## amorphous SiO2 with 4.1 F per nm², ligand transfer F* + NbCl5 → Cl* + NbFCl4, which hands Cl to a top Si atom (originally bonded to 3 O and 1 F), 1.45 nm² cell
RPBE//r²SCAN+rVV10 results
remark: not checked against measurements; one patch of a glass that a learned potential made; the surface is metastable, as it has a lower form
E_ads before reaction (negative = bound): 0.43 eV
reaction energy at infinite separation of both reactants and products: 0.26 eV
energy of reaction from the isolated reactants to the adsorbed products, without desorption: 0.63 eV
desorption energy of the gaseous reaction product: -0.37 eV

## Si(100)-(2×1) with H-Si-Si-H surface dimers, reaction Si-H* + Ni(acac)2 → Si-Ni(acac)* + Hacac (ligand exchange on a hydrogen-ended surface), 1.18 nm² cell
RPBE//r²SCAN+rVV10 results
remark: not checked against measurements
E_ads before reaction (negative = bound): 0.45 eV
E_rxn (separated products vs. separated reactants): 1.01 eV
energy of reaction from isolated reactants to adsorbed products, before any product desorbs: 1.23 eV
energy cost of desorbing the gaseous product from the surface: -0.22 eV